Compound; Symmetry; System; Functional; Remark; Result
amorphous phase of InGaZnO4 (270 K/ps quench); -; O atom (bonded to 1 In, 2 Ga and 1 Zn at 1.88 to 2.34 Å), defect-free, melt-quenched sample 5; LAK on r2SCAN geometries; "such values missed their lab check; a learned potential made the glass"; NQCC C_Q for ¹⁷O -2.88 MHz
the reaction SiI2CH2CHCH2* → CH2CHCH2* + SiI2* on Si-terminated CoSi2(111); -; -; rev-vdW-DF2; this method missed its lab check; activation barrier relative to the adsorbed reactant 0.62 eV
bulk Al2O3; R-3c; etch reaction 1/2 Al2O3(s) + 3 Hdmae(g) → Al(dmae)3(g) + 1.5 H2O(g) (dmae = 2-dimethylaminoethoxide); ωB97M-V//r2SCAN+rVV10; only r2SCAN+rVV10 has a lab check's verdict; net reaction energy per atom removed 0.67 eV
hydroxylated anatase TiO2(001) with 4.7×10¹⁴ cm⁻² terminal OH groups; -; reaction O-H* + Hf(NMe2)4 → O-Hf(NMe2)3* + HNMe2 (first ligand exchange), 1.28 nm² slab cell; r2SCAN+rVV10; -; ZPE correction to the reaction energy, separated reactants → separated products 0.02 eV
tetragonal perovskite PbTiO3; -; Mg interstitial; r2SCAN with HSE06 band edges; "a lower state may be missing; a further charge may be stable"; "most positive thermodynamically stable charge state 2 e; lower end of the stable charge-state range 0.00 e"
the gas-phase dissociation SbHBr → SbH + Br; -; -; B2GP-PLYP-D3(BJ)//ωB97X-D3(BJ); not checked against measurements; dissociation energy at 0 K 2.61 eV
H–Si(111) (one H on each surface Si); -; ordered monolayer of the alkene C8H8 (Si-H* + R-CH=CH2 → Si-CH2CH2R*, R = phenyl); r2SCAN+rVV10 on rev-vdW-DF2 geometries; "not checked against measurements; a small difference, which magnifies errors"; "differential reaction energy per molecule from 3.13 to 3.91 molecules/nm² (negative = favorable) -2.2 eV; differential reaction energy per molecule from 3.91 to 5.21 molecules/nm² (negative = favorable) -0.8 eV"
reaction of MoOCl4 with H2O2 to form MoO(OOH)Cl3 and HCl in the gas phase; -; -; ωB97X-D3(BJ); -; "entropy change of the reaction at 298 K and 1 bar -22.1 J/(mol K); ΔZPE_rxn -6.2 kJ/mol"
TiSi2; No. 63; Si-rich by 0.2 at.%; RPBE + dilute-defect thermodynamics; "the same calculation in r2SCAN missed its lab check on diffusion in compounds; a lower path may exist"; "effective diffusion activation energy along [100] at 300 °C, Ti vacancy mechanism, sum of formation and migration energies 3.75 eV; effective diffusion activation energy parallel to a at 300 °C, divacancy mechanism, including formation and migration terms 3.37 eV; effective activation energy for Ti interstitial-mediated diffusion along the a axis at 300 °C (formation + migration) 7.39 eV"
SiO2 (amorphous, dried, strained and exposed Si, free OH: 1.4/nm²); -; "C atom (bonded to 3 H and N; one of 2 alike) of intact adsorbed SiMe3(NMe2), surface coverage 0.69 nm⁻²"; HSE06 ΔSCF on r2SCAN+rVV10 geometries; "not checked against measurements; one small patch, and a learned potential made the glass; the surface is metastable, as it has a lower form"; shift in carbon 1s binding energy from its value for C bonded to 3 H and one N in N,N-dimethyltrimethylsilylamine vapour 0.81 eV
H-terminated GaN(0001) apart from the reaction site; -; "reaction NH2* + H* → NH* + H2(g) (elimination from an adsorbed fragment; the group's H leaves with the other site's H) at two neighbouring top atoms (Ga-NH2 and Ga-H), θ_H = 0.75 ML, cell area 1.05 nm²"; rev-vdW-DF2//r2SCAN+rVV10; "not checked against measurements; the surface rearranged as it relaxed"; "net reaction energy to the desorbed, separated products 1.27 eV; ΔEr to the adsorbed product state, prior to desorption 1.12 eV; desorption energy of the volatile product 0.16 eV"
atomistic model 3 of SiO2 on the basal planes of 4H-SiC; -; "C atom (bonded to 3 Si at 1.78 to 1.79 Å; 3.1 Å from the defect's centre; 0.8 Å into the 4H-SiC from the interface at the C face (000-1) of 4H-SiC) at a C dangling bond (backed by three Si) with added F (charge -2; 0.1 Å into the 4H-SiC from the interface at the C face (000-1) of 4H-SiC) in a stack"; HSE06 ΔSCF; "atoms' shifts narrowly missed their lab check; one small model of the interface"; C 1s binding energy minus its average over interior sites of the 4H-SiC without the defect -2.59 eV
gas-phase reaction Zn(NMe2)(OH) → Zn(OH) + NMe2; -; -; ωB97M-V//PBE0-D3(BJ); not checked against measurements; "enthalpy of bond dissociation at 298 K 279.9 kJ/mol; ΔG_rxn at 298 K and 1 bar 230 kJ/mol; ΔG_rxn at 500 K and 1 bar 196 kJ/mol; ΔG_rxn at 700 K and 1 bar 163 kJ/mol"
NiSi2; No. 225; randomly placed interstitial O atoms, 12.1 defects per 100 lattice sites; GGA-PBEsol; "many defects may have changed form on relaxing; not fully relaxed"; "ρ_calc 4.63 g/cm³; (V − V_perfect)/V_perfect at equal number of lattice sites (uncertainty ≥ 0.5 pp) 10.4 %"
wurtzite ZnO; No. 186; Mo interstitial; r²SCAN; "the spin is unsure; a lower state may be missing; the guest may have taken a host atom's site"; "unpaired-spin count for q = +6 0.0; unpaired-spin count for q = +5 1; unpaired-spin count for q = +4 2"
HfO2 with an amorphous structure; -; reaction Hf-O + H2 → Hf-H + H-O of one molecule with one Hf-O bond, one typical site: 2 Å bond, attacked Hf with 5 O neighbors, leaving O with 4 Hf neighbors, angles to the bond 102°, 108° and 123°; rev-vdW-DF2 on r2SCAN+rVV10 geometries; "barely checked against measurements; a learned potential made the glass; other bonds change too; probably about 0.2 eV too low, to judge by coupled cluster on molecules; the search is unsure in glasses with a metal; the attacked bond doesn't fully break; a higher saddle may lie on the way"; transition-state energy relative to the gas-phase molecule and pristine glass 2.04 eV